SnH2(NH2)(g) dissociating to SnH2(g) and NH2(g) by CCSD(T)//ωB97X-D3(BJ) (remark: not checked against measurements) => bond dissociation energy at 0 K 2.05 eV